DFT results

At the r2SCAN on r2SCAN+rVV10 geometries level, reacted MoCl5 (turned into Cl5HMoO (with OH from the slab, with no bond to the surface)) on hydroxylated (0001) surface of α-Al$_2$O$_3$ with a bridging OH density of 15.3 nm⁻² (adsorbate coverage of 0.73 per nm²) (remark: other products may be lower) shows a vacuum level (VL) shift due to the adsorbate, referenced to the adsorbate-free surface of 1.86 eV.
At the r2SCAN on r2SCAN+rVV10 geometries level, reacted RuO4 (split into O3Ru (on Ga and N) and O (on Ga)) on bare GaN(10-10) surface (adsorbate coverage of 1.01 per nm²) (remark: other products may be lower) shows a vacuum level (VL) shift due to the adsorbate, referenced to the adsorbate-free surface of 0.57 eV.
At the r2SCAN on r2SCAN+rVV10 geometries level, reacted SiH2(NHtBu)2 (split into C8H19N2Si (on N and Si), H (on Si) and 2 × H (on N)) on β-Si$_3$N$_4$ (0001) surface without adsorbates (adsorbate coverage of 0.67 per nm²) (remark: the surface is metastable, as it has a lower form; other products may be lower) shows a vacuum level (VL) shift due to the adsorbate, referenced to the adsorbate-free surface of -0.91 eV.
At the r2SCAN on r2SCAN+rVV10 geometries level, intact adsorbed (benzene)(1,3-cyclohexadiene)ruthenium on amorphous SiO$_2$ after drying, with 1.4 free OH/nm² and exposed, strained Si centers (adsorbate coverage of 0.69 per nm²) (remark: one small patch, and a learned potential made the glass; the surface is metastable, as it has a lower form) shows a vacuum level (VL) shift due to the adsorbate, referenced to the adsorbate-free surface of -2.06 eV.
According to r2SCAN on r2SCAN+rVV10 geometries, intact adsorbed CF2 on HfO$_2$(-111) (monoclinic, hydroxylated, 2.3 terminal OH nm⁻² + 2.3 bridging OH nm⁻²) (adsorbate coverage of 0.76 per nm²) (remark: at best metastable, as a reacted form is lower; a bond of the surface opens) has a vacuum level (VL) shift due to the adsorbate, referenced to the adsorbate-free surface of 0.36 eV.
At the r2SCAN on r2SCAN+rVV10 geometries level, intact adsorbed BF3 on clean anatase TiO$_2$(101) (adsorbate coverage of 0.86 per nm²) shows a vacuum level (VL) shift due to the adsorbate, referenced to the adsorbate-free surface of 0.87 eV.
According to r2SCAN on r2SCAN+rVV10 geometries, reacted Pt(MeCp)Me3 (split into C8H13Pt (on Ge) and CH3 (on Ge)) on p(2×2) asymmetric-dimer reconstruction of clean Ge(100) (adsorbate coverage of 0.78 per nm²) (remark: other products may be lower) has a vacuum level (VL) shift due to the adsorbate, referenced to the adsorbate-free surface of -0.77 eV.
According to r2SCAN on r2SCAN+rVV10 geometries, intact adsorbed aniline on AlN(0001), with three F for every four top Al atoms (coverage 1.00 per nm²) (remark: the slab has an unscreened polarization field; a bond of the surface opens) has a vacuum level (VL) shift due to the adsorbate, referenced to the adsorbate-free surface of -0.30 eV.
At the r2SCAN on r2SCAN+rVV10 geometries level, reacted CO (inserted into a surface Si-Si bond) on Si(111)-2×2 with adatoms plus rest atoms, clean (adsorbate coverage of 0.65 per nm²) (remark: the real surface's full reconstruction is left out; other products may be lower) shows a vacuum level (VL) shift due to the adsorbate, referenced to the adsorbate-free surface of 0.20 eV.
At the r2SCAN on r2SCAN+rVV10 geometries level, the adsorbed product of the step O-H* + SiH3(NiPr2) → O-SiH3* + HNiPr2 on GaAs(110) fully covered with Ga-OH and As-H groups (one OH per top Ga, one H per top As) (adsorbate coverage of 0.74 per nm²) (remark: the surface is metastable, as it has a lower form; the product may have lower forms) shows a vacuum level (VL) shift due to the adsorbate, referenced to the adsorbate-free surface of 0.08 eV.
According to r2SCAN on r2SCAN+rVV10 geometries, the adsorbed product of the step O-H* + O-InMe2* → (O)2InMe* + CH4 (earlier: InMe3 binds at O-H and loses Me as CH4) on hydroxylated wurtzite ZnO(0001) with a bridging OH density of 5.6 × 10¹⁴ cm⁻² (adsorbate coverage of 0.92 per nm²) (remark: the slab has an unscreened polarization field; the product may have lower forms) has a vacuum level (VL) shift due to the adsorbate, referenced to the adsorbate-free surface of 0.69 eV.